r²SCAN+rVV10//rev-vdW-DF2 gives the reaction MoO2(CH3)Cl* → MoO2Cl* + CH3* on Mo(321) (remark: this method puts whole depositions too far uphill) a reaction energy (each species adsorbed separately) of -0.61 eV. r²SCAN+rVV10//rev-vdW-DF2 predicts that Cl scission step SiClOC(CH3)(CHC(CH3)(O))* → SiOC(CH3)(CHC(CH3)(O))* + Cl* on the Co/Si termination of CoSi(100) (remark: not checked against measurements; the slab's lower magnetic state isn't used) has a reaction energy (each species adsorbed separately) of 0.32 eV. ωB97M-V//r²SCAN+rVV10 predicts that the reaction Ru(tmm)(CO)3 → Ru(tmm)(CO)2* + CO (Ru(tmm)(CO)3 = tricarbonyl(trimethylenemethane)ruthenium) on Cl-terminated α-cristobalite SiO2(101) (4.9 Cl/nm²) (1.63 nm² supercell) (remark: not checked against measurements) has a reaction energy (from the separated reactants to the adsorbed products) of 0.84 eV, a reaction energy (from the separated reactants to the separated products) of 1.01 eV and a desorption energy of the gaseous product of 0.18 eV. rev-vdW-DF2 predicts that the reaction CH2C* + O* → CHC* + OH* on the Rh(111) surface (remark: not checked against measurements) has a reaction energy (each species adsorbed separately) of 0.62 eV. rev-vdW-DF2//r²SCAN+rVV10 predicts that the reaction Hf(NMe2)4 → C8H23HfN4* + H* (by C-H scission; Hf(NMe2)4 = tetrakis(dimethylamido)hafnium) at a full inhibitor layer of ethanol (bound by EtOH → C2H5O* + ½ H2; 5.7 per nm²), less one molecule per cell, on clean ruthenium (0001) surface (1.57 nm² supercell) (remark: not checked against measurements; the inhibitors move aside, over an unknown barrier) has a reaction energy (from the separated reactants to the adsorbed products) of -0.18 eV. optB88-vdW//r²SCAN+rVV10 predicts that the reaction N-H* + HfCl4 → N-HfCl3* + HCl at a full inhibitor layer of trichloro(propyl)silane (bound by Si(nPr)Cl3 + H* → SiC3H7Cl2* + HCl; 2.6 per nm²) on amorphous Si3N4 with 4.3 NH2 and 4.3 NH per nm² (1.16 nm² cell) (remark: not checked against measurements; its edge-sharing tetrahedra may be unusually reactive; one patch of a glass that a learned potential made; the slab has a lower form) has a reaction energy (from the separated reactants to the adsorbed products) of 0.43 eV and a reaction energy (from the separated reactants to the separated products) of 0.71 eV. optB88-vdW//rev-vdW-DF2 gives the decomposition of adsorbed SiH2Cl to adsorbed SiH2 and adsorbed Cl on the silicon-terminated (10-11) face of hexagonal MoSi2 (remark: not checked against measurements; a pose with a barely broken bond is lower) a reaction energy (each species adsorbed separately) of -0.55 eV. r²SCAN+rVV10//rev-vdW-DF2 predicts that the reaction Co(Me-amd)* + H* → Co* + HMe-amd* on Al/Co-terminated CoAl(110) (HMe-amd: N,N'-dimethylacetamidine, Me-amd: N,N'-dimethylacetamidinate) (remark: this method puts whole depositions too far uphill; the energy of spin polarization is rev-vdW-DF2's; the program warned about an electronic state; the slab's lower magnetic state isn't used) has a reaction energy (each species adsorbed separately) of 0.52 eV. RPBE//rev-vdW-DF2 predicts that dissociation of adsorbed SiF3N(CH3)2 into SiF2N(CH3)2* and F* on Si-terminated C54 TiSi2(111) (remark: not checked against measurements) has a reaction energy (each species adsorbed separately) of -0.19 eV. r²SCAN+rVV10 gives the reaction MoF6 → MoF5* + F* on W(110), with half a layer of O in threefold hollows (2×1) (1.13 nm² cell) (remark: not checked against measurements; other bonds change too) a reaction energy (from the separated reactants to the adsorbed products) of -2.09 eV. RPBE//r²SCAN+rVV10 predicts that the ligand transfer O* + SOCl2 → O-SOCl* + Cl*, which hands Cl to a top W atom (originally bonded to 5 O) on unmodified (001) face of monoclinic-phase WO3 (1.08 nm² surface cell) (remark: not checked against measurements; other bonds change too) has a reaction energy (from the separated reactants to the product) of 1.15 eV. RPBE//r²SCAN+rVV10 predicts that the etch step *Ti + *NH2 + HF(g) → *Ti-F + NH3(g) (HF turning NH2 into NH3; once the site has reacted with 2 HF) on pristine TiN(100) surface (1.16 nm² surface cell) (remark: not checked against measurements; its electronic state is in doubt) has a reaction energy (from the separated reactants to the adsorbed products, before desorption) of -1.42 eV and a desorption energy of the gaseous product of 0.79 eV. RPBE//rev-vdW-DF2 predicts that the reaction Al(C2H5)2F* → Al(C2H5)F* + C2H5* on Al/Ni-terminated NiAl(110) (remark: this method puts whole depositions too far uphill) has a reaction energy (each species adsorbed separately) of 0.05 eV. RPBE//rev-vdW-DF2 predicts that the dissociation of adsorbed CH3CH into adsorbed CH2CH and adsorbed H on the Ru/Si-terminated (110) surface of CsCl-type RuSi (remark: not checked against measurements) has a reaction energy (each species adsorbed separately) of 0.02 eV. r²SCAN+rVV10//rev-vdW-DF2 predicts that the reaction CH2CH* + O* → C2H2* + OH* on the Ir(211) surface (remark: not checked against measurements) has a reaction energy (each species adsorbed separately) of -0.27 eV. ωB97M-V//r²SCAN+rVV10 predicts that the etch step *Hf + *NH2 + HF(g) + HF(g) → *Hf-F + HF(g) + NH3(g) (HF turning NH2 into NH3, with a second HF as the proton's relay) on aminated monoclinic HfO2(001), with 3.8 bridging NH2 and 3.8 bridging OH per nm² (1.06 nm² cell) (remark: not checked against measurements; the surface is metastable, as it has a lower form) has a reaction energy (from the separated reactants to the separated products) of -0.22 eV and a reaction energy (from the separated reactants to the separated products, at the best site found) of -1.06 eV.